[r²SCAN on HSE06 geometries] α-alumina, defect pair of La replacing Al and Y replacing Al (LaAl–YAl), spin-1 center in the +2 charge state, symmetry close to C1: net spin on all the Al atoms = -0.03 electrons, net spin on all the La atoms = 0.05 electrons, net spin on all the O atoms = 1.98 electrons, net spin on all the Y atoms = -0.01 electrons
[PBEsol on HSE06 geometries] wurtzite aluminum nitride, defect pair of Hf replacing Al and a N vacancy (HfAl–VN), -1 charge state, S = 1/2, symmetry close to C1: net spin on all the Al atoms = 0.44 electrons, net spin on all the Hf atoms = 0.30 electrons, net spin on all the N atoms = 0.26 electrons